{"formula": "MoW₂Nb₃", "sg": "P4/mmm", "xc": "N12", "average volume per atom [Å³/atom]": 17}